wide model 9 of the a-Ti₀.₅₀Si₀.₅₀/Si interface with S_Si in plane 4 (site 8, 4 Si in the first shell); DFT (r2SCAN); volume added by the dopant 0.488 Å³; energy left once the dopant is taken out 0.0015 eV; volume change left once the dopant is taken out, in size 0.70 Å³
Σ7(123) grain boundary in Ir (structure 2) with Si at interstitial site 3; DFT (r2SCAN); segregation energy per defect -1.94 eV; boundary energy 0.768 J/m²; excess volume 0.667 Å; specific resistance 0.72 fΩ m²
B diffusion via the O–Si⁴⁺–O path at the SiO₂/Si(111) interface (model A, around site 5, ∠Si–O–Si = 124° and 117°); r²SCAN (VASP, on a learned potential's structure); formation energy relative to the atom in crystalline Si 2.65 eV; energy change in the hop 0.361 eV
Sb in a void of the film (site 3, with 6 Ti, 4 Ge and 1 Si as neighbours) at a contact of amorphous Ti0.50(Si,Ge)0.50 on Si0.5Ge0.5, sample 16; PET-MAD (a learned potential, unrelaxed); segregation energy from the bulk 11.7 eV
+3%-strained platinum (111) surface with adsorbed O atoms; BEEF-vdW (VASP, free layers: 2, layers: 4); O adsorption energy at 1/4 ML -1.30 eV; O adsorption energy from 1/4 to 1/2 ML -0.808 eV; O adsorption energy from 1/2 to 1 ML 0.153 eV; change in work function at 1/4 ML 0.22 eV
In for Si in plane 2 (site 2, with 1 Hf and 4 Si as neighbours) at a contact of amorphous Hf0.50Si0.50 on Si, sample 3; a tunnelling model on r²SCAN (VASP, relaxed); log10 of the contact resistivity in Ω cm² -8.97
oxygen on a monolayer of Mo on Pt(111) at +2.4% strain; PET-MAD (a learned potential); O adsorption energy at 1/4 ML -5.53 eV; O adsorption energy from 1/4 to 1/2 ML -5.58 eV; O adsorption energy from 1/2 to 1 ML -4.81 eV; upright O vibration at 1/4 ML 485 cm⁻¹
B for Si in plane 5 (site 1, with 4 Si as neighbours) at a contact of amorphous Ti0.50Si0.50 on Si, sample 23; DFT (r2SCAN); volume added by the dopant -11.3 Å³; energy left once the dopant is taken out 0.00037 eV; volume change left once the dopant is taken out, in size 0.18 Å³